Computed values

With DFT-r2SCAN, we obtain for boron at the arsenic position in AlAs (aluminium arsenide) (net charge -2 e) a distance from B to Al (the 4 nearest Al) of 2.07 Å and a stretching force constant between B and Al (the 4 nearest Al) of 8.3 eV/Å².